First-principles data

Task: estimate the r²SCAN+U result for CoMn₂O₄ (P1).
Answer: conduction-band effective mass 11.00 m0

Task: estimate the r²SCAN+rVV10 result for Tl₂LaTbSe₄ (P2/m).
Answer: conduction-band effective mass 0.86 m0

Q: What does r²SCAN+rVV10 give for Sr2GeTe2S2 (P21/m)?
A: The conduction-band effective mass is 0.33 m0.

Task: estimate the r²SCAN+rVV10 result for C₁₆H₁₂Cl₄N₂ (P2₁/c).
Answer: conduction-band effective mass 25.00 m0

Q: What does r²SCAN+rVV10 give for Rb₃HS (P1̄)?
A: The conduction-band effective mass is 1.10 m0.

Q: What does r²SCAN+rVV10 give for Tl₃Ce₂YS₆ (C2/m)?
A: The conduction-band effective mass is 7.40 m0.

Q: What does r2SCAN give for Na₂AsH (I4mm)?
A: The conduction-band effective mass is 0.22 m0.

Q: What does r²SCAN+U give for parabrandtite (Ca₂Mn(AsO₄)₂·2H₂O)?
A: The conduction-band effective mass is 0.48 m0.

Q: What does r2SCAN give for KVO₂F₂ (P2₁/m)?
A: The conduction-band effective mass is 2.50 m0.

Q: What does r²SCAN+rVV10 give for FeOCl-type ZrNI?
A: The conduction-band effective mass is 0.47 m0.

Q: What does r2SCAN give for hexagonal BiPO4 (P3121)?
A: The conduction-band effective mass is 1.20 m0.

Q: What does r²SCAN+U give for K₃Na₃NiF₈ (R3̄m)?
A: The conduction-band effective mass is 5.40 m0.

Task: estimate the r2SCAN result for La2CuO4 (Cmce).
Answer: conduction-band effective mass 1.70 m0

Task: estimate the r2SCAN result for InAl(BO3)2 (R-3).
Answer: conduction-band effective mass 0.65 m0

Q: What does r²SCAN+rVV10 give for ordered AlSeI₀.₅Br₀.₅ (Cm)?
A: The conduction-band effective mass is 0.43 m0.

Q: What does r²SCAN+rVV10 give for K2TcI2Cl4 (C2/m)?
A: The conduction-band effective mass is 6.30 m0.